Simulation summary

| crystal | case | theory | remark | electronic part (gas phase) of the Gibbs activation barrier at 25 °C [kJ mol⁻¹] | solvation contribution to the Gibbs free energy of activation (implicit solvent, 25 °C) [kJ mol⁻¹] | ZPE contribution to ΔG‡ at 25 °C [kJ mol⁻¹] | thermal enthalpy contribution to ΔG‡ at 25 °C [kJ mol⁻¹] | entropy correction (-TΔS) to the Gibbs activation energy at 25 °C [kJ mol⁻¹] |
|---|---|---|---|---|---|---|---|---|
| aqueous Si(SiH3)3–Br + F⁻ reaction (Si–Br scission, cluster model of Si after halogen etching) | 3 further explicit waters, etchant at 1 mol/L, associative path | ωB97M-V/SMD//B3LYP-D4 | this method missed its lab check; rough, as its top isn't a saddle | -53.5 | 31.0 | 13.4 | -2.1 | 60.7 |
| Si–Si bond cleavage in the silicon cluster model Si(SiH3)F2-SiH3 by OH⁻ in the presence of N(CH3)4⁺ in aqueous solution | 3 further explicit waters, etchant at 1 mol/L, its parts already together, associative path | ωB97M-V/SMD//B3LYP-D4 | this method missed its lab check | 17.0 | 37.0 | -8.6 | 1.9 | -6.1 |